Calculated properties

An H atom (neighbours Zn at 1.53 Å (which has 2 O); nearest O at 2.53 and 2.85 Å) at an O vacancy holding one H (charge 0; as H on metal; the missing O was bonded to 1 Ga and 2 Zn; nearest metals Zn at 1.8 Å, Ga at 1.9 Å, Zn at 2.0 Å, Zn at 2.7 Å and Zn at 3.3 Å) in amorphous InGaZnO4 was studied in r²SCAN (remark: not checked against measurements; a learned potential made the glass; it may ionize in a larger cell; this form is never the stable one in HSE06), where its isotropic ¹H HFCC equals 151 MHz, its principal value of A(¹H) with the smallest magnitude equals 149 MHz, its ¹H hyperfine coupling tensor principal component (intermediate in magnitude) equals 150 MHz and its principal value of A(¹H) with the largest magnitude equals 155 MHz.
Within HSE06 on r2SCAN geometries, an H atom (neighbours Ga at 1.60 Å (which has 3 O); nearest O at 2.69 and 2.76 Å) at an O vacancy holding one H (charge 0; as H on metal; the missing O was bonded to 2 Ga and 1 Zn; nearest metals Ga at 1.8 Å, Ga at 2.0 Å, Zn at 2.4 Å, Ga at 3.6 Å and Ga at 3.6 Å) in amorphous gallium zinc oxide with an atomic Ga:Zn ratio of 2:1 (remark: not checked against measurements; a learned potential made the glass; it may ionize in a larger cell; this form is never the stable one in HSE06) is found to have an isotropic ¹H HFCC of 13.7 MHz, a principal value of A(¹H) with the smallest magnitude of 2.2 MHz, a ¹H hyperfine coupling tensor principal component (intermediate in magnitude) of 2.8 MHz and a principal value of A(¹H) with the largest magnitude of 36.0 MHz.
Within LAK on r2SCAN geometries, an H atom (neighbours Zn at 1.73 Å (which has 4 O), In at 1.83 Å (4 O); nearest O at 2.24 and 2.63 Å) at an O vacancy with one H 2.6 Å away (charge 0; as H on metal; the missing O was bonded to 3 In and 1 Zn; the metals nearest to the vacant site are In at 1.8 Å, Zn at 1.9 Å, In at 2.2 Å, In at 2.7 Å and In at 3.4 Å) in amorphous In-Zn oxide (In:Zn = 2:1) (remark: not checked against measurements; a learned potential made the glass; the structure isn't a minimum in HSE06; it may ionize in a larger cell; this form is never the stable one in HSE06) is found to have an isotropic ¹H HFCC of 41.4 MHz, a principal value of A(¹H) with the smallest magnitude of 40.1 MHz, a ¹H hyperfine coupling tensor principal component (intermediate in magnitude) of 40.4 MHz and a principal value of A(¹H) with the largest magnitude of 43.6 MHz.
An H atom (neighbours Zn at 1.78 Å (which has 3 O), In at 1.86 Å (4 O); nearest O at 2.70 and 2.70 Å) at an O vacancy holding one H (charge 0; as H on metal; the missing O was bonded to 1 In, 1 Ga and 1 Zn; nearest metals Ga at 2.1 Å, Zn at 2.2 Å, In at 2.2 Å, Zn at 3.3 Å and Zn at 3.5 Å) in amorphous multicomponent oxide with In, Ga and Zn cations in a mole ratio of 1:3:6 was studied in HSE06 on r2SCAN geometries (remark: not checked against measurements; a learned potential made the glass; it may ionize in a larger cell; this form is never the stable one in HSE06), where its isotropic ¹H HFCC equals 22.3 MHz, its principal value of A(¹H) with the smallest magnitude equals 15.9 MHz, its ¹H hyperfine coupling tensor principal component (intermediate in magnitude) equals 16.4 MHz and its principal value of A(¹H) with the largest magnitude equals 34.6 MHz.